Calculations on CuNi2Se4 [C2/m] with DFT (PBEsol) yield a density of electronic states g(E) within roughly 0.2 eV on either side of the Fermi level of 0.571 states/eV per atom. Calculations on CaCuO2 [Cmmm] (+1% strain applied along the [001] axis) with r²SCAN+D3(BJ) yield a density of electronic states g(E) within roughly 0.2 eV on either side of the Fermi level of 0.272 states/eV per atom. With DFT (r2SCAN), we obtain for Co4Ni3Cu [P2/m] (+2% uniaxial strain along [010]) a density of electronic states g(E) within roughly 0.2 eV on either side of the Fermi level of 0.812 states/eV per atom, a spin polarization near the Fermi level of -66.68 % and a highest spin magnetic moment among all atomic sites of 1.946 Bohr magnetons. With HSE12s, we obtain for MoOs3 [Pmmn] (+1.5% (100) biaxial strain) a density of electronic states g(E) within roughly 0.2 eV on either side of the Fermi level of 0.642 states/eV per atom, an E(ε) − E(0) of 15.90 meV atom⁻¹ and a ⟨σ∥⟩ (tension positive) of 11.62 GPa. Calculations on CoNi6Sb [P4/mmm] with DFT (PBEsol) yield a density of electronic states g(E) within roughly 0.2 eV on either side of the Fermi level of 1.282 states/eV per atom, a spin polarization near the Fermi level of -71.15 % and a highest spin magnetic moment among all atomic sites of 1.828 Bohr magnetons. With hybrid DFT (HSE06), we obtain for TiIrCu4 [F-43m] a density of electronic states g(E) within roughly 0.2 eV on either side of the Fermi level of 0.653 states/eV per atom. Calculations on Cr8Al [I4/mmm] with DFT (PBEsol) yield a density of electronic states g(E) within roughly 0.2 eV on either side of the Fermi level of 0.728 states/eV per atom. With MVS, we obtain for Co2HfSi2 [I4/mmm] a density of electronic states g(E) within roughly 0.2 eV on either side of the Fermi level of 0.551 states/eV per atom.